DFT results

GaSbTeO6 (P312) by PBEsol => bulk modulus K 58 GPa
27R-SiC by PBEsol => calculated energy gap 1.91 eV; vs experimental value: SiC (phase not stated): band gap = 3.2 eV
orthorhombic Zr2InB2 (Cmmm) by r²SCAN+SOC => formation energy -0.75 eV per atom
IrNiCu (I4mm) by PBEsol => volume per atom 12.1 Å³/atom